crystal  method  remark  single-step enthalpy barrier at 298 K [kJ mol⁻¹]
gas-phase reaction SeHEt → SeH2 + C2H4  r2SCAN-D4//PBE0-D3(BJ)  not checked against measurements  230.4